Computed values

At the r2SCAN+rVV10 level, a surface Mo atom (bonded to 10 Mo, and to 2 Cl of the adsorbate; 0.1 Å above the adsorbate-free surface's top heavy atom) beside the adsorbed product of the step SiH2Cl* → SiH2* + Cl* (earlier: SiH2Cl2 dissociates at its bond to Cl) on pristine Mo(110) (0.89 nm⁻² coverage) (remark: the product may have lower forms) shows a minimum bond distance r<sub>min</sub>(Mo–Mo) of 2.73 Å, a max. Mo-Mo bond distance of 3.16 Å, a minimum Mo–Cl bond distance to the adsorbed species of 2.60 Å and a Mo-Cl bond length to adsorbate (max) of 2.61 Å.